First-principles data

Calculations on ordered Sn₀.₂₅Si₀.₇₅O₂ (C2/m, monoclinic) with PBEsol yield an a of 8.600 Å, a unit-cell edge length b of 5.687 Å, a lattice constant c of 4.367 Å, a volumetric mass density of 5.148 g cm⁻³, an average nearest-neighbor distance ⟨d_NN⟩ of 1.812 Å and an average nearest-neighbor distance around Sn (CN = 6) of 2.014 Å. Calculations on the SrFePdGe₂ (100) surface (I-4m2, tetragonal) (thickness t = 6.4 Å) with PBEsol yield a magnetic moment per atom of 0.36 Bohr magnetons per atom. With PET-OMat-S+D3(BJ) (machine-learned potential), we obtain for ordered Ga₀.₅In₀.₅As₀.₃₇₅P₀.₁₂₅Sb₀.₅ (P3m1, trigonal) an elastic tensor component C44 of 20.57 GPa, a maximum zone-centre vibrational frequency of the computational cell of 325.4 cm^-1, a GaInAsSb–GaInPSb mixing energy (P3m1 endmembers as reference) of 0.117 meV per atom, a Poisson's ratio (Voigt–Reuss–Hill average) of 0.285, a Vickers hardness (empirical model) of 3.931 GPa and an isotropic aggregate V_P of 3.996 km/s. Calculations on the neutral point defect V_{Al} (site 4 of 5) in GaAl₅Sb₆ (Pm, monoclinic) (relative to the pure elements, supercell of 24 atoms) with SevenNet-l3i5 (machine-learned potential) yield a formation enthalpy of 1.24 eV. With LDA, we obtain for W substituting for Zr in HfZrAl (Ima2) (12.5% W) a N(E) within ~0.4 eV of E_F of 0.891 states/eV per atom. With PBEsol+U, we obtain for iron(III) niobate (FeNbO₄) (F222, orthorhombic) a largest single-site spin moment (m_max) of 4.064 μB. With r2SCAN, we obtain for the ordered Ga₀.₈Al₀.₂As (11-20) surface (R3m, rhombohedral) (thickness t = 8.1 Å) (remark: doubtful: it includes the strain energy of another functional's geometry) a surface formation energy of 0.73 J/m2. Calculations on the FeNi₄ (001) surface (Immm, orthorhombic) (thickness t = 6.1 Å) with vdW-DF-cx yield a magnetic moment per atom of 1.02 Bohr magnetons per atom. Calculations on the Ti₄Al₂CN (11-20) surface (P-3m1, trigonal) (thickness t = 4.5 Å) with r2SCAN (remark: doubtful: it includes the strain energy of another functional's geometry) yield a surface formation energy of 2.46 J/m2. Calculations on the point defect S_{Cl} in iron oxychloride (FeOCl) (P2/c, monoclinic) (1-in-12 replacement) with rVV10 yield an a of 3.409 Å, a unit-cell edge length b of 7.779 Å, a lattice constant c of 4.946 Å, a doped-site bond distance d_avg, averaged over the 2 nearest neighbours of 2.157 Å and a relative variation of the volume per atom of -1.087 %. With r2SCAN, we obtain for the point defect Ge_{Bi} in ScBiAl₂O₆ (R3, rhombohedral) (1-in-4 replacement) an a of 5.201 Å, a lattice constant c of 13.17 Å, a doped-site bond distance d_avg, averaged over the 6 nearest neighbours of 2.148 Å and a relative variation of the volume per atom of -1.199 %. Calculations on the diamond cubic silicon (111) surface (Fd-3m, cubic) (H-terminated 6.3 Å slab) with HSE06@PBE yield a CBM depth below vacuum of 3.20 eV.